Computed values

compound & case & functional & remark & result \\
\hline
clean (100) surface of TiN & reaction Ru(tmm)(CO)3 → Ru(tmm)(CO)2* + CO* (Ru(tmm)(CO)3 = tricarbonyl(trimethylenemethane)ruthenium) at a full inhibitor layer of ethanol (bound by EtOH → C2H5O* + ½ H2; 6.7 per nm²), less one molecule per cell,, 1.78 nm² periodic slab model & r2SCAN+rVV10 & - & reacting Ru-C distance at the transition state 2.65 Å; reacting Ru-Ti distance at the transition state 4.37 Å; reacting C-Ti distance at the transition state 2.24 Å \\
bare Ru(0001) & reaction Ru(dmbd)(CO)3 → Ru(dmbd)(CO)2* + CO* (Ru(dmbd)(CO)3 = tricarbonyl(2,3-dimethylbutadiene)ruthenium) at a full inhibitor layer of butanal (bound by butanal → C4H7O* + ½ H2; 3.8 per nm²), less one molecule per cell,, 1.57 nm² cell & r2SCAN+rVV10 & an unconfirmed saddle; the inhibitors move aside, over an unknown barrier & reacting Ru-C distance at the transition state (shorter of two) 2.12 Å; reacting Ru-C distance at the transition state (longer of two) 2.62 Å; reacting Ru-Ru distance at the transition state 3.33 Å \\